Ga3Te2Se (Cm), isolated sheet, N = 2 layers by DFT (LDA) => electron affinity 3.83 eV
Be2GaTi3 (P-3m1) by DFT-PBEsol => formation enthalpy -0.22 eV atom⁻¹